WMo3Se7Te (P1) by HSE06@PBE -> theoretical widest gap near the Fermi level 1.167 eV, theoretical gap between filled and empty levels 1.167 eV
(110)-oriented Ba2S3 surface (I41md), t_film = 8.6 Å by GGA-PBE -> electron affinity 1.97 eV